DFT results

Q: What does PBEsol give for the neutral Cu$_\text{i}$ defect in CaCoS$_{2}$O$_{8}$ [C2/m] (periodic cell with 36 atoms)?
A: The net spin moment of the cell is 8 μB and the largest spin moment on one atom is 2.338 μB.

Q: What does r²SCAN give for the neutral Va$_\text{Zn}$ defect (next to 2 V and 10 Zn) in intermetallic VZn$_{7}$ [Fm$\bar{3}$m] (periodic cell with 32 atoms) (remark: doubtful: two programs disagree under PBEsol)?
A: The net spin moment of the cell is 2.462 μB and the largest spin moment on one atom is 1.540 μB.

Q: What does r²SCAN give for the neutral v$_\text{Ge}$ defect (site 1 of 2) in ordered Ge$_{0.25}$Si$_{0.75}$ [P31m] (periodic cell with 72 atoms) (remark: doubtful)?
A: The net spin moment of the cell is 0.250 μB and the largest spin moment on one atom is 0.069 μB.

Task: estimate the r2SCAN+rVV10 result for the Fe$_\text{Zr}$ defect in zirconium selenide ZrSe$_{3}$ [P2$_{1}$/m] (on 1 of 8 sublattice sites).
Answer: net spin moment of the cell 4 μB and largest spin moment on one atom 3.443 μB

Task: estimate the TASK result for the neutral v$_\text{Au}$ defect in potassium gold selenide KAuSe$_{2}$ [P4/mbm] (periodic cell with 32 atoms) (remark: doubtful).
Answer: net spin moment of the cell 0.333 μB and largest spin moment on one atom 0.032 μB

Q: What does PBEsol give for the Sc$_\text{Ti}$ defect in Hf$_{2}$TiSiC$_{4}$ [P3m1] (on 1 of 4 sublattice sites) (remark: doubtful)?
A: The net spin moment of the cell is 0.169 μB and the largest spin moment on one atom is 0.011 μB.

Task: estimate the r²SCAN result for Ge substituting for Ga in SrGa2B2O7 [R32] (12.5% Ge).
Answer: net spin moment of the cell 1 μB and largest spin moment on one atom 0.161 μB

Task: estimate the PBEsol result for the P$_\text{O}$ defect (site 1 of 4) in Zr$_{2}$TiGeO$_{8}$ [Cmm2] (on 1 of 16 sublattice sites).
Answer: net spin moment of the cell 0.999 μB and largest spin moment on one atom 0.355 μB

Task: estimate the PBEsol+SOC result for the Nb$_\text{Al}$ defect (15-fold site) in iron aluminum silicide Fe$_{3}$Al$_{2}$Si$_{3}$ [P$\bar{1}$] (on 1 of 8 sublattice sites).
Answer: net spin moment of the cell 1.96 μB, largest spin moment on one atom 0.407 μB and largest orbital moment on one atom, in size 0.022 μB

Task: estimate the r²SCAN result for the Ce$_\text{Ba}$ defect in B1 BaO (6.25% Ce substitution) (remark: doubtful: the moment doesn't fit the electron count, so bands are partly filled on this k-mesh).
Answer: net spin moment of the cell 1.107 μB and largest spin moment on one atom 0.689 μB

Task: estimate the r²SCAN result for the Hf$_\text{Nb}$ defect in monoclinic LaNbO$_{4}$ (on 1 of 4 sublattice sites).
Answer: net spin moment of the cell 1 μB and largest spin moment on one atom 0.279 μB

Q: What does r²SCAN give for the neutral v$_\text{Sr}$ defect in SrGeN$_{2}$ [P2$_{1}$/c] (periodic cell with 32 atoms)?
A: The net spin moment of the cell is 2 μB and the largest spin moment on one atom is 0.593 μB.

Q: What does WC give for the P$_\text{O}$ defect (4-fold site) in RbCrS$_{2}$O$_{8}$ [P$\bar{3}$] (on 1 of 24 sublattice sites) (remark: doubtful: the run may have ended in a false, metastable or unconverged electronic or spin state)?
A: The net spin moment of the cell is 10 μB.

Q: What does r²SCAN give for the I$_\text{Te}$ defect in Li$_{2}$MgGeTe$_{4}$ [I$\bar{4}$] (on 1 of 16 sublattice sites)?
A: The net spin moment of the cell is 1 μB and the largest spin moment on one atom is 0.232 μB.

Q: What does r²SCAN give for the neutral v$_\text{Cd}$ defect (site 4 of 7) in Cd$_{7}$SSe$_{2}$Te$_{4}$ [Cm] (periodic cell with 28 atoms) (remark: doubtful: the moment doesn't fit the electron count, so bands are partly filled on this k-mesh)?
A: The net spin moment of the cell is 1.333 μB and the largest spin moment on one atom is 0.353 μB.

Q: What does r²SCAN give for the Hg$_\text{Ga}$ defect (site 1 of 2) in α′-Ga$_{2}$S$_{3}$ [Cc] (on 1 of 16 sublattice sites)?
A: The net spin moment of the cell is 1 μB and the largest spin moment on one atom is 0.352 μB.

Task: estimate the SCAN+rVV10 result for the Ta$_\text{Mo}$ defect (site 1 of 2) in α-NiMoO$_{4}$ [C2/m] (on 1 of 4 sublattice sites).
Answer: net spin moment of the cell 7 μB and largest spin moment on one atom 1.640 μB

Task: estimate the PBEsol result for the Sn$_\text{Nb}$ defect in magnesium scandium niobium oxide Mg$_{2}$ScNbO$_{6}$ [R3] (on 1 of 4 sublattice sites).
Answer: net spin moment of the cell 1 μB and largest spin moment on one atom 0.103 μB

Q: What does r2SCAN-L give for the neutral v$_\text{In}$ defect (site 1 of 2) in ordered Sc$_{0.5}$In$_{0.5}$N [Pmmm] (periodic cell with 24 atoms) (remark: doubtful: the moment doesn't fit the electron count, so bands are partly filled on this k-mesh)?
A: The net spin moment of the cell is 2.716 μB and the largest spin moment on one atom is 0.379 μB.

Q: What does LDA give for the Al$_\text{Nb}$ defect in lithium niobium oxide Li$_{3}$NbO$_{4}$ [I$\bar{4}$3m] (on 1 of 4 sublattice sites)?
A: The net spin moment of the cell is 2 μB and the largest spin moment on one atom is 0.530 μB.

Q: What does r²SCAN give for the Zn$_\text{Al}$ defect (site 1 of 5) in GaAl$_{5}$P$_{4}$As$_{2}$ [P3m1] (5% Zn substitution) (remark: doubtful: the moment doesn't fit the electron count, so bands are partly filled on this k-mesh)?
A: The net spin moment of the cell is 0.553 μB and the largest spin moment on one atom is 0.056 μB.

Task: estimate the GAM result for Sr substituting for Na in NaTl2MnCl6 [I4/m] (1 in 5).
Answer: net spin moment of the cell 21 μB and largest spin moment on one atom 4.076 μB

Q: What does r²SCAN give for the neutral v$_\text{Cl}$ defect (site 1 of 2) in sodium lutetium chloride Na$_{3}$LuCl$_{6}$ [R3] (periodic cell with 30 atoms)?
A: The net spin moment of the cell is 1 μB and the largest spin moment on one atom is 0.122 μB.

Task: estimate the r2SCAN+D3(BJ)-ATM result for the Sn$_\text{S}$ defect (site 1 of 2) in scandium sulfide Sc$_{2}$S$_{3}$ [Fddd] (on 1 of 24 sublattice sites).
Answer: net spin moment of the cell 1.94 μB and largest spin moment on one atom 0.498 μB